PET-OMat-S (machine-learned potential) run on BaSnTe (space group P-6m2) (remark: without LO-TO splitting) finished: top zone-centre optical mode = 83 cm-1
mBEEF run on Cs2RbCl3 (space group P-3m1, trigonal) finished: E_form = -2.26 eV per atom